DFT results

ordered GeS$_{0.5}$Te$_{0.5}$ (Pm)
functional: rev-vdW-DF2
optical absorption threshold at 10 per micron: 0.856 eV
reflectivity at 589 nm: 50.04 %
extinction coefficient at 589 nm: 2.294
n at 193 nm: 0.979
extinction coefficient at 193 nm: 2.011

BaPbTi2O6 (P4mm), 1 + 1 superlattice
functional: MS2
remark: doubtful
optical absorption threshold at 10 per micron: 2.937 eV
reflectivity at 589 nm: 23.45 %
n at 589 nm: 2.878
extinction coefficient at 589 nm: 0.000
n at 193 nm: 2.094
extinction coefficient at 193 nm: 1.805

ordered SrMg$_{0.5}$Zn$_{0.5}$PF (P2$_{1}$/m), (2,2) superlattice
functional: r2SCAN meta-GGA
optical absorption threshold at 10 per micron: 3.165 eV
reflectivity at 589 nm: 21.96 %
n at 589 nm: 2.764
extinction coefficient at 589 nm: 0.002
n at 193 nm: 1.077
extinction coefficient at 193 nm: 2.112

Rb$_{2}$CuAuC$_{4}$ (P4/mmm), (1,1) superlattice
functional: N12-SX
optical absorption threshold at 10 per micron: 3.093 eV
reflectivity at 589 nm: 11.96 %
n at 589 nm: 2.057
extinction coefficient at 589 nm: 0.000
n at 193 nm: 1.326
extinction coefficient at 193 nm: 0.569